We ran r²SCAN on Li6VCl8 Suzuki phase and found that its magnetic moment is 0.20 μB/atom.

We ran PBE on a (100)-oriented slab of NiGe (roughly 8 angstroms thick) and found that its work function is 4.45 eV.

We ran PBE+U on CrMoO6 (Pmc2_1, #26) (remark: doubtful) and found that its electron effective mass is 1.62 m_e.

When an atomically thin sheet of InGaSe2 (R3m, #160) (1L) is calculated with PBE+D3(BJ), the mean distance to the nearest neighbour is 2.574 Å, the height between the outermost atoms is 5.133 Å and the lattice constant a is 3.892 Å.

When the Li2AgSn (110) surface (Fm-3m, #225) (d_slab = 9.2 Å) is calculated with optB88-vdW, the work function is 3.79 eV.

When a neutral Al vacancy in LiAlO2 (P41212) (32-atom cell) is calculated with PBEsol, the net spin moment of the cell is 3 μB and the largest spin moment on one atom is 0.512 μB.

When the LuTaO4 (010) surface (Pc, #7) (d_slab = 15.1 Å) is calculated with r²SCAN, the surface energy is 1.09 J/m2.

We ran PBEsol on a substitutional Au dopant in Cu (site fraction 1/27) and found that its lattice constant a is 3.592 Å, its mean distance from the doped site to its 12 nearest neighbours is 2.586 Å and its change in volume per atom is 2.152 %.